DFT results

a shorted capacitor of polar (Pca21) Hf0.5Zr0.5O2 (001) on Ti-ended TiN(111) and under Nb-ended NbN(111) (8 cation planes thick, ordered alloy, rock-salt TiN and rock-salt NbN strained to fit the film, abrupt single-domain model, polarization counted from cubic fluorite) was studied in PBEsol on r²SCAN+rVV10 geometries (remark: not checked against measurements; an electrode reconstructed; a band edge may be pinned at the Fermi level; electrons in the film probably pin an interface's barrier), where its polarisation-induced change in mean electron barrier Δφn (both interfaces, up state minus down state) equals -0.07 eV.
a shorted capacitor of polar (Pca21) Hf0.5Zr0.5O2 (001) between Ti-ended TiN(111) electrodes (8 cation planes thick, ordered alloy, rock-salt TiN strained to fit the film, single domain, polarization counted from cubic fluorite, with Al in place of all the outermost cations and 1/2 O removed for each outermost cation at its top interface) was studied in r²SCAN+rVV10 (remark: not checked against measurements; an interface reacted), where its polarisation-induced change in mean electron barrier Δφn (both interfaces, up state minus down state) equals -0.23 eV, its net energy change on reversing the polarization from down to up equals -0.50 J m-2 and its VTE at which both polarities are equally favorable in energy (first-order estimate) equals 0.56 V.
a shorted FeCAP made of (001)-oriented Pca21 ZrO2 and Mo(110) electrodes (8 cation planes thick, bcc Mo strained to fit the film, abrupt single-domain model, polarization counted from cubic fluorite, with 1 O added for each outermost cation at its top interface) was studied in LDA on r²SCAN+rVV10 geometries (remark: not checked against measurements), where its polarisation-induced change in mean electron barrier Δφn (both interfaces, up state minus down state) equals -0.09 eV.
Within r²SCAN+rVV10, a shorted FeCAP made of (001)-oriented Pca21 HfO2 and Mo(110) electrodes (8 cation planes thick, bcc Mo strained to fit the film, abrupt single-domain model, polarization counted from cubic fluorite, with 1/2 N added for each outermost cation at its top interface) (remark: not checked against measurements) is found to have a polarisation-induced change in mean electron barrier Δφn (both interfaces, up state minus down state) of -0.28 eV, a net energy change on reversing the polarization from down to up of -0.07 J m-2 and a VTE at which both polarities are equally favorable in energy (first-order estimate) of 0.06 V.
a shorted capacitor of tetragonal (P4mm) PbZr0.5Ti0.5O3 (001) between Cu(001) electrodes (16 cation planes thick, ending in (Zr,Ti)O2 below and PbO above, ordered alloy, fcc Cu strained to fit the film, single domain) was studied in LDA on r²SCAN+rVV10 geometries (remark: not checked against measurements; an interface reacted; a band edge may be pinned at the Fermi level), where its polarisation-induced change in mean electron barrier Δφn (both interfaces, up state minus down state) equals 0.47 eV.
a capacitor stack at 0 V (film: wurtzite Al0.67Sc0.33N (0001), both electrodes: Ru (0001)) (8 cation planes thick, ordered alloy with zigzag chains of the rarer cation, hcp Ru strained to fit the film, abrupt single-domain model, with 1 N added for each outermost cation at its top interface) was studied in LDA on r²SCAN+rVV10 geometries (remark: not checked against measurements), where its polarisation-induced change in mean electron barrier Δφn (both interfaces, up state minus down state) equals -0.22 eV and its net energy change on reversing the polarization from down to up equals -2.58 J m-2.
a shorted capacitor of wurtzite Al0.67Sc0.33N (0001) on Pt(111) and under Ti(0001) (8 cation planes thick, ordered alloy with zigzag chains of the rarer cation, fcc Pt and hcp Ti strained to fit the film, single domain) was studied in PBEsol on r²SCAN+rVV10 geometries (remark: not checked against measurements; an electrode reconstructed; an interface reacted), where its polarisation-induced change in mean electron barrier Δφn (both interfaces, up state minus down state) equals -0.51 eV and its net energy change on reversing the polarization from down to up equals 2.38 J m-2.
Within TASK on r²SCAN+rVV10 geometries, a shorted capacitor of wurtzite Al0.67Sc0.33N (0001) between Ti-ended TiN(111) electrodes (8 cation planes thick, ordered alloy with zigzag chains of the rarer cation, rock-salt TiN strained to fit the film, single domain, with Si in place of all the outermost cations at its top interface) (remark: not checked against measurements; the electrode is strained by up to 5.6%; an interface reacted; carriers spilled into the film in r2SCAN+rVV10, so barriers and fields reflect a pinned band edge, not the interface) is found to have a polarisation-induced change in mean electron barrier Δφn (both interfaces, up state minus down state) of 0.67 eV.